With HSE06, we obtain for the (10-10) facet of Al₃Zn₂NiY₃ in P-62m (6.0 Å film) a computed band-gap energy of 0.00 eV.
Calculations on Ti₅ZrC₆ in P-3m1 with mBEEF yield a density of states within about 0.4 eV of the Fermi energy of 0.140 states/eV per atom.
Calculations on neutral V_Cu (11-fold site) in Al₃Cu₂Ti in Pm (24-atom cell) with r2SCAN yield an average outward displacement of the defect's nearest neighbors of -0.017 angstrom and a maximum host-atom displacement of 0.101 angstrom.
With HISS+SOC, we obtain for a 2D sheet of Te₂Se in P6₃mc (1 layer) (remark: doubtful) an EA of 5.19 eV.